Computed values

crystal; space group; system; functional; net spin on the atom (in its Voronoi cell) [electrons]
monoclinic HfO₂; P2₁/c, monoclinic; Al incorporated on the Hf sublattice adjacent to Cu at an interstitial site, charge +3, spin 1/2, about C1 symmetry, nucleus: Hf with 7 O at 2.02 to 2.21 Å, 2.18 Å from the atom with the most spin; r²SCAN on HSE06 geometries; -0.011